First-principles data

r2SCAN+rVV10 run on Si(100)-(2×1), with one H on each dimer atom, etch step (*Si)2(*SiH)SiH + H(g) → (*Si)2SiH2 + *SiH• (H• breaking the Si-Si dimer bond; biaxially strained by +2%), 1.23 nm² cell finished: change in zero-point energy from the separated reactants to the product = 0.17 eV